DFT results

With PBEsol on r2SCAN+rVV10 geometries, we obtain for a Pca2_1 HfO₂ (100) slab in vacuum (6 cation layers) (polar axis c, 1×2 cell, bare, doped with 2 Gd for Hf and 1 O vacancy per 51 Å² cell, dopants in the middle layers) (remark: not checked against measurements; the doped film is only metastable) a doping reaction energy (reactant: bixbyite Gd₂O₃, by-product: monoclinic HfO₂) of 0.664 eV per Gd and a size of the change in the vacuum-level discontinuity caused by doping of 0.40 eV. Calculations on a free-standing (101) film of 6 cation layers cut from tetragonal (P42/nmc) Hf0.5Zr0.5O2 (indexed on a 3.6 × 3.6 × 5.2 Å cell, Hf and Zr in alternate planes, bare, doped with 2 Gd for Hf and 1 O vacancy per 45 Å² cell, dopants in the middle layers) with r2SCAN+rVV10 (remark: not checked against measurements; the doped film is only metastable) yield a doping reaction energy (reactant: bixbyite Gd₂O₃, by-product: monoclinic HfO₂) of -0.230 eV per Gd and a size of the change in the vacuum-level discontinuity caused by doping of 0.48 eV.